Q: What does r²SCAN give for the MnP-type NiSi (101) twin boundary with Ru in place of Ni (1.98 solute atoms per nm²) (remark: a lower structure may exist; the solute's site lies off the boundary plane)?
A: The d_min(Ru-Si) is 2.31 angstrom, the d_min(Ru-Ni) is 2.66 angstrom, the Bader charge of the Ru solute is -1.13 e and the normal expansion relative to the clean grain boundary is 0.07 angstrom.